formula, space group, functional, width of the hyperbolic range of photon energy [eV], chroma C*, lightness L*, redness a*, yellowness b*, least plasma energy over polarisations [eV]
Sc4CP2, "Pbam, No. 55", r2SCAN meta-GGA, 0.00, 4, 66, -4, 0.0, 1.80
Sc3Se4, "R3m, No. 160", r2SCAN meta-GGA, 0.41, 6, 60, 1, -6, 0.19